Simulation summary

Task: estimate the r2SCAN+rVV10 result for the band of the N-H stretch of weakly hydrogen-bonded NH2 bonded to Hf and Si (the higher in wavenumber of 2 such; one mode per cell) at the reacting site after the step N-H* + Hf(NEtMe)4 → N-Hf(NEtMe)3* + HNEtMe on α-cristobalite SiO$_{2}$(101) surface with 4.9 NH$_{2}$/nm² (cell covering 1.6 square nanometres) (remark: such values missed their lab check in r2SCAN+rVV10; one of several forms of this termination; the product may have lower forms).
Answer: ν̃_harm 3447 cm⁻¹ and vibrational wavenumber in the harmonic approximation with hydrogen exchanged for deuterium 2527 cm⁻¹